Formula  Symmetry  System  Method  Theoretical smallest direct gap [eV]
Cu2SiSe3  Imm2  (010) surface, 11.5 Å film  HSE06  0.676
SnSrS2  Pmn2_1, orthorhombic  -  PBEsol  0.593
Sb4S2SeTe3  Cm, monoclinic  two-dimensional crystal, 1 ML  HISS+SOC  1.237
Sn3Ge2Se10  C2/m  sheet, 1 layer  r²SCAN  0.550
ZrNa2TeO6(11-20)  R-3, rhombohedral  thickness t = 11.1 Å  PBEsol  2.304
K4RbF5  -  thin film exposing the (110) face, around 11 Å thick, {321} surface in the parent cubic setting, substitutional Tl on the outermost K sites  HSE06  5.907
AlIn4P2Sb3(010)  Cm, monoclinic  thickness t = 4.4 Å  HISS  2.211
Ge5Si  C2/m, monoclinic  -  HSE06  0.914
AlNaSe2(001)  C2/m, monoclinic  thickness t = 16.9 Å  HISS  4.094
Li3Cs2Br5(010)  C2/m, monoclinic  thickness t = 4.3 Å  HSE06  5.669
ZnHgO2(11-20)  R-3m, rhombohedral  thickness t = 4.8 Å  r2SCAN+D4  1.673
PdKH(100)  Cmcm, orthorhombic  thickness t = 13.6 Å  HSE06  1.471
GaBa2AsP(100)  Pmmn, orthorhombic  thickness t = 8.6 Å  rMS-RPBEl  1.172
Ti2K2O5  C2/m, monoclinic  -  HSE06  5.197
Al4InAsSb4(11-20)  R3m, rhombohedral  thickness t = 4.3 Å  PBEsol  1.535
Ba2AuP  R-3m  (11-20) surface, 18.5 Å film  HSEsol+SOC  0.890